Simulation summary

monoclinic AgSSeY (space group P2_1, #4) was studied in optPBE-vdW, where its volume equals 23.6 Å³ per atom.

the tetragonal Ir8Pt (101) surface (space group I4/mmm, #139) (13.9 Å film) was studied in r²SCAN+SOC, where its work function equals 5.30 eV.